{"compound": "ZrO2", "space_group": "P42/nmc", "system": "Mo on Zr's site", "method": "r2SCAN with HSE06 band edges", "highest stable charge [e]": 2, "lowest stable charge [e]": -2}
{"compound": "gallium nitride", "system": "Cu(Ga) defect, charge 0, spin 1, about Cs symmetry, nucleus: Ga with 4 N at 1.94 to 1.96 Å, 3.23 Å from the atom with the most spin", "method": "DD-PBE0 on HSE06 geometries", "remark": "the isotropic part lacks core polarization", "isotropic ⁶⁹Ga hyperfine coupling a [MHz]": -19.2, "axial ⁶⁹Ga hyperfine coupling b (A∥ = a + 2b) [MHz]": 1.35}
{"compound": "an adatom of O on free-standing monolayer WSi2N4", "method": "r2SCAN+rVV10", "most stable charge with Fermi level in mid gap [e]": -1}
{"compound": "the gas-phase reaction Ge(tfac)2 → Ge(tfac) + tfac", "system": "tfac: trifluoroacetylacetonato", "method": "a collision-limit estimate on PBE0-D3(BJ)", "remark": "not checked against measurements", "log10 of an upper bound on the high-pressure rate constant in s⁻¹ (200 °C)": -14.2, "log10 of an upper bound on the high-pressure rate constant in s⁻¹ (300 °C)": -8.0, "log10 of an upper bound on the high-pressure rate constant in s⁻¹ (400 °C)": -3.7}
{"compound": "AlF3 in amorphous form", "system": "ligand transfer F* + HCl → Cl* + HF, which hands Cl to a top Al atom (originally bonded to 5 F), 1.39 nm² cell", "method": "transition-state theory on HSE06-D3(BJ)//r2SCAN+rVV10", "remark": "r2SCAN+rVV10 missed its lab check on barriers; a higher saddle may lie on the way; one site of one small amorphous model; the barrier may be largely the molecule's release from another site; the products lie above the transition state", "log10 of the rate of crossing the barrier in s⁻¹ (from the gas at 1 Torr, per free site, 150 °C)": -0.1, "log10 of the rate of crossing the barrier in s⁻¹ (from the gas at 1 Torr, per free site, 250 °C)": 0.4, "log10 of the rate of crossing the barrier in s⁻¹ (from the gas at 1 Torr, per free site, 350 °C)": 0.7, "log10 of the rate constant of crossing the barrier in s⁻¹ (from the adsorbed state, 150 °C)": 2.0, "log10 of the rate constant of crossing the barrier in s⁻¹ (from the adsorbed state, 250 °C)": 4.1, "log10 of the rate constant of crossing the barrier in s⁻¹ (from the adsorbed state, 350 °C)": 5.5}
{"compound": "aqueous cleavage of the Si-O bond of Si(OH)2-O in the ring Si(OH)2O(SiH2O)2 (a cluster model of strained SiO2) by water (helped by H3PO4)", "system": "3 further explicit waters, etchant at 1 mol/L, associative path", "method": "ωB97M-V/SMD//B3LYP-D4", "remark": "this method missed its lab check; the change with temperature is unreliable", "Gibbs energy barrier at 80 °C (largest rise from the reactants or any minimum reached first) [kJ/mol]": 96.0, "log10 of the Eyring rate per bond in s⁻¹ (80 °C, 1 mol/L of etchant)": -1.3, "Gibbs energy barrier at 160 °C (largest rise from the reactants or any minimum reached first) [kJ/mol]": 115.0, "log10 of the Eyring rate per bond in s⁻¹ (160 °C, 1 mol/L of etchant)": -0.9}
{"compound": "solid Sc(C8H17N2)3 (C8H17N2 has SMILES CC[N-]C(C)=NC(C)(C)C)", "system": "molecular crystal, space group P21/c, 4 formula units per primitive cell, hypothetical packing copied from the Gd analogue", "method": "r2SCAN+rVV10//rev-vdW-DF2", "remark": "the same calculation in rev-vdW-DF2 missed its lab check on differences between like compounds", "static sublimation energy (no vibrations) [kJ/mol]": 150.4, "sublimation enthalpy at 298 K (estimated as the static energy minus 2RT) [kJ/mol]": 145.4}
{"compound": "elementary step SiBr3Cl* + * → SiBr3* + Cl* on tetragonal WSi2(112) with Si termination", "method": "rev-vdW-DF2", "remark": "this method missed its lab check", "activation barrier from the adsorbed reactant [eV]": 0.60, "energy of the transition state relative to the gas-phase reactant [eV]": 0.08}
{"compound": "gas-phase protolysis CuCl + (CH3)2NNH2 → Cu(CH3N(CH3)NH) + HCl", "method": "collision-limit rate theory on PBE0-D3(BJ)//ωB97X-D3(BJ)", "remark": "the same calculation in ωB97M-V missed its lab check on rates; no saddle was found, and the real rate may be far lower; the pair may be trapped as a complex", "log10 of an upper bound on the rate constant in cm³ molecule⁻¹ s⁻¹ (100 °C, high-pressure limit)": -24.9, "log10 of an upper bound on the rate constant in cm³ molecule⁻¹ s⁻¹ (200 °C, high-pressure limit)": -21.7, "log10 of an upper bound on the rate constant in cm³ molecule⁻¹ s⁻¹ (300 °C, high-pressure limit)": -19.6, "log10 of an upper bound on the rate constant in cm³ molecule⁻¹ s⁻¹ (400 °C, high-pressure limit)": -18.1}
{"compound": "2×1-reconstructed Si(100) slab with both atoms of every dimer singly F-terminated", "system": "Si atom (in Cl2HSi; bonded to H and 2 Cl, and to F of the surface) of reacted SiHCl3 (split into Cl2FHSi (with F from the slab, with no bond to the surface) and Cl (on Si)), coverage 0.85 per nm²", "method": "r2SCAN+rVV10", "remark": "other products may be lower", "bond length Si-H [Å]": 1.46, "bond length Si-Cl [Å]": 2.02, "bond length Si-F (to the surface) [Å]": 1.59, "height above the adsorbate-free surface's top heavy atom [Å]": 1.8}
{"compound": "atomic aluminum adsorbed on copper (111)", "method": "r2SCAN+rVV10//rev-vdW-DF2", "remark": "the same calculation in rev-vdW-DF2 missed its lab check", "formation energy (against Al(s)) [eV]": 0.33}
{"compound": "monoclinic hafnium oxide", "space_group": "P21/c", "system": "v(O) defect, charge +1, spin 1/2, on the O site with 3 Hf at a mean 2.08 Å, about C1 symmetry, nucleus: O with 4 Hf at 2.11 to 2.31 Å, 4.41 Å from the atom with the most spin", "method": "r2SCAN on HSE06 geometries", "quadrupole coupling eQVzz/h of ¹⁷O [MHz]": -0.85, "net spin on the atom (in its Voronoi cell) [electrons]": 0.066}
{"compound": "gas-phase dissociation SnMeBr → SnBr + CH3", "method": "CCSD(T)//ωB97X-D3(BJ)", "remark": "not checked against measurements", "bond dissociation energy at 0 K [eV]": 2.34}
{"compound": "amorphous Ga-Zn oxide (Ga:Zn = 1:2)", "system": "Ga atom (neighbours O at 1.84, 1.84, 1.85 and 1.86 Å; nearest metal Zn at 2.76 Å), defect-free, quenched sample 1", "method": "HSE06 ΔSCF on r2SCAN geometries", "remark": "not checked against measurements; a learned potential made the glass", "core-level Ga 2p binding-energy shift (relative to its element's mean in the defect-free film) [eV]": -0.05}
{"compound": "gaseous TaMeCl4", "system": "name: tetrachloro(methyl)tantalum", "method": "binary-encounter-Bethe (BEB) theory on Hartree-Fock orbitals with an ωB97M-V threshold", "remark": "not checked against measurements; Hartree-Fock's electronic state may differ from DFT's", "peak total electron-impact ionization cross section [Å²]": 18.4, "electron energy at the peak of the ionization cross section [eV]": 73}
{"compound": "tungsten carbide", "space_group": "P-6m2", "system": "Mo(W) defect", "method": "PBEsol on r2SCAN geometries", "remark": "not checked against measurements", "solution energy (against bulk Mo and bulk W) [eV]": 0.04}
{"compound": "amorphous Al2O3 with 7.2 OH per nm²", "system": "reaction [C6H4N3]* + MoO2Cl2 → Cl* + [C6H4N3]MoO2Cl at a full inhibitor layer of benzotriazole (bound by benzotriazole + OH* → C6H4N3* + H2O; 3.6 per nm²), less one molecule per cell,, 1.11 nm² cell, gas at 10 Pa", "method": "transition-state theory on ωB97M-V//r2SCAN+rVV10", "remark": "not checked against measurements; from a constrained structure, not a true saddle; one patch of a glass that a learned potential made; the slab has a lower form; with estimated vibrations", "log10 of the rate constant of the reaction from the adsorbed state in s⁻¹ (400 °C)": -0.9}
{"compound": "dissociation of adsorbed MoO(NH)Cl into adsorbed MoONCl and H on Mo/N-terminated β-Mo2N(001)", "method": "rev-vdW-DF2", "N-H distance in the transition state (breaking bond) [Å]": 1.42, "magnitude of the transition state's imaginary frequency (rigid slab) [cm-1]": 1279, "net Bader charge on the adsorbate in the transition state [e]": -1.22, "zero-point correction to the forward barrier [eV]": -0.17}
{"compound": "amorphous In-Ga-Zn oxide (In:Ga:Zn = 4:2:3)", "system": "O atom (bonded to 2 In, 1 Ga and 1 Zn at 1.90 to 2.31 Å), defect-free, quenched sample 5", "method": "r²SCAN", "remark": "such values missed their lab check; a learned potential made the glass", "quadrupole coupling C_Q of ¹⁷O [MHz]": 1.86, "field-gradient asymmetry η": 0.89}
{"compound": "cubic strontium titanate", "system": "Ga(Sr) defect", "method": "HSE06", "distance from the Ga atom to its nearest neighbour, O (charge +1) [Å]": 1.94, "displacement of the Ga atom from the lattice site (charge +1) [Å]": 1.08, "distance from the Ga atom to its nearest neighbour, O (charge -1) [Å]": 2.66, "displacement of the Ga atom from the lattice site (charge -1) [Å]": 0.14}
{"compound": "O-vacancy defect near the interface of an amorphous HfO2 film on amorphous InGaZn4O7", "system": "0.8 Å into the amorphous HfO2 from interface 2, total charge +2, reaction: H in the O vacancy + H on a nearby anion → the vacancy + H2", "method": "r²SCAN", "remark": "one path at one site in one model; the reactants have a lower arrangement; the products have a lower arrangement; only H's modes are counted, with one too many at the saddle; not checked against measurements", "zero-point correction to the forward barrier (with hydrogen) [eV]": -0.082, "zero-point correction to the forward barrier (with deuterium) [eV]": -0.058, "zero-point correction to the reverse barrier (with hydrogen) [eV]": -0.054, "zero-point correction to the reverse barrier (with deuterium) [eV]": -0.038, "zero-point correction to the reaction energy (with hydrogen) [eV]": -0.028, "zero-point correction to the reaction energy (with deuterium) [eV]": -0.020}
{"compound": "amorphous InGaZnO4 (cooled at 3 K/ps)", "system": "In atom (bonded to 6 O; to 5 O without the defect; 2.67 Å from the defect) at interstitial H (charge -1; as a hydroxyl; nearest metals Ga at 2.4 Å, Zn at 2.6 Å, Ga at 2.6 Å, In at 2.7 Å and In at 2.9 Å)", "method": "LAK on r2SCAN geometries", "remark": "such values missed their lab check, which had only other elements; a learned potential made the glass; metals trap two of the electrons, and in HSE06 such forms are almost never as stable as charge +1; includes a lasting rearrangement of the glass", "quadrupole coupling C_Q of ¹¹⁵In [MHz]": -157}
{"compound": "gallium oxide", "space_group": "C2/m", "system": "β-gallia-type structure, axes b < c < a, β = 104°, in tension along [001], other stresses relaxed", "method": "HSE06 on r2SCAN geometries", "remark": "the same calculation in r2SCAN missed its lab check; the functionals may not fail in the same way", "ideal tensile strength (estimated at r2SCAN's peak strain) [GPa]": 17.4}
{"compound": "Ge-doped polar orthorhombic Hf0.25Zr0.75O2 (Pca2₁) with Ge on 6.25% of cation sites", "system": "stress-free, one quasi-random Zr23Hf7Ge2O64 cell", "method": "r2SCAN+rVV10", "remark": "not checked against measurements", "Hill bulk modulus [GPa]": 195, "Hill shear modulus [GPa]": 96}